Simulation summary

At the HSE06 level, the silicon-titanium pair (Si_Hf–Ti_Hf) in baddeleyite-type hafnium oxide (lowest-energy configuration for each charge state) (remark: not checked against measurements) shows a formation energy change ΔE_form of the defect in charge state 0 for a -1.5% hydrostatic change in cell volume of -89 meV, a formation energy change ΔE_form of the defect in charge state 0 for a +1.5% hydrostatic change in cell volume of 84 meV, a strain-induced shift in formation energy under +2% in-plane biaxial strain on (001), charge state q = 0 of 224 meV, a formation energy relative to the unstrained crystal at -1% strain under [100] uniaxial stress, defect charge 0 of -4 meV and a formation energy relative to the unstrained crystal at +1% strain under [100] uniaxial stress, defect charge 0 of -1 meV.

According to HSE06, the carbon-gallium pair (C_O–Ga_Si) in alpha-quartz silica (space group No. 154) (lowest-energy configuration for each charge state) (remark: the pair may not be bound; the supercell may bias an open shell's anisotropy; depends on the cell's size; not checked against measurements) has a formation enthalpy change ΔHf of the defect (q = -2, EF = E_VBM) at -1.5% hydrostatic volumetric strain of -4 meV, a formation enthalpy change ΔHf of the defect (q = -2, EF = E_VBM) at +1.5% hydrostatic volumetric strain of 5 meV, a formation energy at -2% (001) biaxial strain relative to the unstrained crystal, charge state -2, Fermi level at the valence band maximum of 87 meV, a formation enthalpy change of the defect in charge state -2 with uniaxial loading along [100] to -1% strain, preferred orientation, Fermi energy at the valence-band edge of -43 meV and a formation enthalpy change of the defect in charge state -2 with uniaxial loading along [100] to +1% strain, preferred orientation, Fermi energy at the valence-band edge of -122 meV.

At the HSE06 level, the cadmium-zinc pair (Cd_Ga–Zn_Ga) in gallium nitride (GaN) (lowest-energy configuration for each charge state) (remark: the pair may not be bound; not checked against measurements) shows a formation enthalpy change ΔHf of the defect (q = -2, EF = E_VBM) at -1.5% hydrostatic volumetric strain of 212 meV, a formation enthalpy change ΔHf of the defect (q = -2, EF = E_VBM) at +1.5% hydrostatic volumetric strain of -209 meV, a formation energy at -2% (001) biaxial strain relative to the unstrained crystal, charge state -2, Fermi level at the valence band maximum of 299 meV, a formation energy at +2% (001) biaxial strain relative to the unstrained crystal, charge state -2, Fermi level at the valence band maximum of -623 meV, a formation enthalpy change of the defect in charge state -2 with uniaxial loading along [100] to -1% strain, preferred orientation, Fermi energy at the valence-band edge of -25 meV and a formation enthalpy change of the defect in charge state -2 with uniaxial loading along [100] to +1% strain, preferred orientation, Fermi energy at the valence-band edge of -133 meV.

At the HSE06 level, the carbon-strontium pair (C_O–Sr_Hf) in ordered Hf₀.₅Zr₀.₅O₂ (space group No. 7) (alloy with ordered site occupancies, energetically preferred defect structure taken separately for each charge) (remark: not checked against measurements) shows a formation energy change ΔE_form of the defect in charge state 0 for a -1.5% hydrostatic change in cell volume of 367 meV, a formation energy change ΔE_form of the defect in charge state 0 for a +1.5% hydrostatic change in cell volume of -357 meV, a strain-induced shift in formation energy under -2% in-plane biaxial strain on (001), charge state q = 0 of 736 meV, a strain-induced shift in formation energy under +2% in-plane biaxial strain on (001), charge state q = 0 of -756 meV, a formation energy relative to the unstrained crystal at -1% strain under [100] uniaxial stress, defect charge 0 of 32 meV and a formation energy relative to the unstrained crystal at +1% strain under [100] uniaxial stress, defect charge 0 of -33 meV.

According to HSE06, Cu on B's site in cubic BAs (space group F-43m) (in its lowest form at each charge) (remark: the spin is unsure; not checked against measurements) has a formation energy change ΔE_form of the defect in charge state 0 for a -1.5% hydrostatic change in cell volume of 158 meV, a formation energy change ΔE_form of the defect in charge state 0 for a +1.5% hydrostatic change in cell volume of -155 meV, a change in defect formation energy at -2% biaxial strain in the (001) plane, most favorable orientation, charge state 0 of 126 meV, a change in defect formation energy at +2% biaxial strain in the (001) plane, most favorable orientation, charge state 0 of -405 meV, a change in defect formation energy at -1% strain under uniaxial stress along [110] for charge state 0, most favorable orientation of 45 meV and a change in defect formation energy at +1% strain under uniaxial stress along [110] for charge state 0, most favorable orientation of -145 meV.

According to HSE06, the carbon-scandium pair (C_O–Sc_Zr) in monoclinic zirconia (space group No. 14) (lowest-energy configuration for each charge state) (remark: the pair may not be bound; not checked against measurements) has a formation enthalpy change ΔHf of the defect (q = -3, EF = E_VBM) at -1.5% hydrostatic volumetric strain of 199 meV, a formation enthalpy change ΔHf of the defect (q = -3, EF = E_VBM) at +1.5% hydrostatic volumetric strain of -138 meV, a formation energy at -2% (001) biaxial strain relative to the unstrained crystal, charge state -3, Fermi level at the valence band maximum of 564 meV, a formation energy at +2% (001) biaxial strain relative to the unstrained crystal, charge state -3, Fermi level at the valence band maximum of -387 meV, a ΔEf (q = -3, EF = E_VBM) at -1% strain under uniaxial stress along [100] of 171 meV and a ΔEf (q = -3, EF = E_VBM) at +1% strain under uniaxial stress along [100] of -161 meV.

According to HSE06, Sc on Al's site next to Sc on Al's site in wurtzite AlN (space group P63mc) (in its lowest form at each charge) (remark: not checked against measurements) has a formation enthalpy change ΔHf of the defect (q = -1, EF = E_VBM) at -1.5% hydrostatic volumetric strain of 330 meV, a formation enthalpy change ΔHf of the defect (q = -1, EF = E_VBM) at +1.5% hydrostatic volumetric strain of -323 meV, a formation energy at -2% (001) biaxial strain relative to the unstrained crystal, charge state -1, Fermi level at the valence band maximum of 850 meV, a formation energy at +2% (001) biaxial strain relative to the unstrained crystal, charge state -1, Fermi level at the valence band maximum of -925 meV, a formation enthalpy change of the defect in charge state -1 with uniaxial loading along [100] to -1% strain, preferred orientation, Fermi energy at the valence-band edge of 143 meV and a formation enthalpy change of the defect in charge state -1 with uniaxial loading along [100] to +1% strain, preferred orientation, Fermi energy at the valence-band edge of -173 meV.

At the HSE06 level, the oxygen-yttrium pair (O_F–Y_Ca) in α-calcium fluoride (lowest-energy configuration for each charge state) (remark: not checked against measurements) shows a formation energy change ΔE_form of the defect in charge state 0 for a -1.5% hydrostatic change in cell volume of 1 meV, a formation energy change ΔE_form of the defect in charge state 0 for a +1.5% hydrostatic change in cell volume of 1 meV, a change in defect formation energy at -2% biaxial strain in the (001) plane, most favorable orientation, charge state 0 of 7 meV, a change in defect formation energy at +2% biaxial strain in the (001) plane, most favorable orientation, charge state 0 of 6 meV, a change in defect formation energy at -1% strain under uniaxial stress along [110] for charge state 0, most favorable orientation of 0 meV and a change in defect formation energy at +1% strain under uniaxial stress along [110] for charge state 0, most favorable orientation of 0 meV.

According to HSE06, the boron-lithium pair (B_Mg–Li_Mg) in magnesium oxide (MgO) (lowest-energy configuration for each charge state) (remark: the supercell may bias an open shell's anisotropy; not checked against measurements) has a formation enthalpy change ΔHf of the defect (q = -1, EF = E_VBM) at -1.5% hydrostatic volumetric strain of 15 meV, a formation enthalpy change ΔHf of the defect (q = -1, EF = E_VBM) at +1.5% hydrostatic volumetric strain of -24 meV, a formation energy relative to the unstrained crystal at -2% biaxial strain in the (001) plane, most stable orientation, defect charge -1, Fermi energy at the valence band edge of -113 meV, a formation enthalpy change of the defect in charge state -1 with uniaxial loading along [110] to -1% strain, preferred orientation, Fermi energy at the valence-band edge of -80 meV and a formation enthalpy change of the defect in charge state -1 with uniaxial loading along [110] to +1% strain, preferred orientation, Fermi energy at the valence-band edge of -97 meV.

According to HSE06, the silicon-hydrogen pair (Si_Ga–Hᵢ) in gallium arsenide (GaAs) (lowest-energy configuration for each charge state) (remark: the pair may not be bound) has a formation enthalpy change ΔHf of the defect (q = +2, EF = E_VBM) at -1.5% hydrostatic volumetric strain of 82 meV, a formation enthalpy change ΔHf of the defect (q = +2, EF = E_VBM) at +1.5% hydrostatic volumetric strain of -78 meV, a formation energy relative to the unstrained crystal at -2% biaxial strain in the (001) plane, most stable orientation, defect charge +2, Fermi energy at the valence band edge of 258 meV, a formation energy relative to the unstrained crystal at +2% biaxial strain in the (001) plane, most stable orientation, defect charge +2, Fermi energy at the valence band edge of 119 meV, a formation enthalpy change of the defect in charge state +2 with uniaxial loading along [110] to -1% strain, preferred orientation, Fermi energy at the valence-band edge of 135 meV and a formation enthalpy change of the defect in charge state +2 with uniaxial loading along [110] to +1% strain, preferred orientation, Fermi energy at the valence-band edge of 9 meV.

According to PBEsol, a copper dopant on a zirconium site in rock-salt zirconium nitride (space group No. 225) (remark: not checked against measurements) has a ΔEf at a hydrostatic volume change ΔV/V0 = -1.5% of -38 meV, a ΔEf at a hydrostatic volume change ΔV/V0 = +1.5% of 28 meV, a ΔEf at -2% biaxial strain in the (001) plane of -161 meV, a ΔEf at +2% biaxial strain in the (001) plane of -7 meV, a strain-induced shift in formation energy, uniaxial stress along [100], ε = -1% of -29 meV and a strain-induced shift in formation energy, uniaxial stress along [100], ε = +1% of 4 meV.

According to HSE06, the tantalum-zinc pair (Ta_Sn–Zn_Sn) in cassiterite (tin dioxide) (lowest-energy configuration for each charge state) (remark: the supercell may bias an open shell's anisotropy; not checked against measurements) has a formation enthalpy change ΔHf of the defect (q = +1, EF = E_VBM) at -1.5% hydrostatic volumetric strain of 16 meV, a formation enthalpy change ΔHf of the defect (q = +1, EF = E_VBM) at +1.5% hydrostatic volumetric strain of -26 meV, a formation energy at -2% (001) biaxial strain relative to the unstrained crystal, charge state +1, Fermi level at the valence band maximum of 28 meV, a formation energy at +2% (001) biaxial strain relative to the unstrained crystal, charge state +1, Fermi level at the valence band maximum of -74 meV, a formation enthalpy change of the defect in charge state +1 with uniaxial loading along [100] to -1% strain, preferred orientation, Fermi energy at the valence-band edge of -4 meV and a formation enthalpy change of the defect in charge state +1 with uniaxial loading along [100] to +1% strain, preferred orientation, Fermi energy at the valence-band edge of -14 meV.